Computed values

At the r2SCAN+rVV10 shifted to the HSE06 gap level, Tl2PtBrCl3 (#38) shows a static refractive index n(0) of 2.03, an electronic dielectric constant of 4.11, a refractive index n (λ = 589 nm) of 2.09, a birefringence in the long-wavelength limit of 0.104, a birefringence at a wavelength of 589 nm of 0.113 and a direct-transition absorption onset at α = 1 × 10⁴ cm⁻¹ of 4.44 eV.
According to r2SCAN, Y3Mg3CuAgAl (P-6) has an average atomic basin volume of yttrium from Bader analysis of 18.6 Å^3, an average atomic basin volume of magnesium from Bader analysis of 9.3 Å^3, an average atomic basin volume of copper from Bader analysis of 41.3 Å^3, an average atomic basin volume of silver from Bader analysis of 39.3 Å^3 and an average atomic basin volume of aluminum from Bader analysis of 41.6 Å^3.
At the r2SCAN+rVV10 level, C10H12Cl4CoN2 (P-1) shows a local magnetic moment on Co of 2.49 μ_B.
At the r2SCAN+rVV10 level, Cs2GaTiS4 (Fddd) shows a heat of formation of -1.38 eV per atom.
At the r2SCAN+rVV10 level, FrCeCdTe3 (Cmcm) shows a me* (DOS) of 23 mₑ, a NC (300 K) of 2.7e+21 cm⁻³, an energy difference from the first conduction band to the next with the same spin of 0.00 eV, a hole DOS mass mdh of 28 mₑ, a valence-band effective DOS at 300 K of 3.7e+21 cm⁻³ and an energy separation to the next valence band of the same spin of 0.00 eV.
At the r2SCAN shifted to the HSE06 gap level, NaLi3V4O12 (#5) shows a n(589 nm) at 9° from c of 1.94, a n (E ∥ b, λ = 589 nm) of 2.06 and a refractive index at 589 nm nearly normal to the bc plane of 2.08.
According to r2SCAN+rVV10, C15H12Br2O (#9) has an average volume per atom of 11.1 A^3/atom.
According to r2SCAN, Ba2AgGe3 (#69) has an average atomic basin volume of barium from Bader analysis of 28.6 Å^3, an average atomic basin volume of silver from Bader analysis of 26.7 Å^3 and an average atomic basin volume of germanium from Bader analysis of 28.3 Å^3.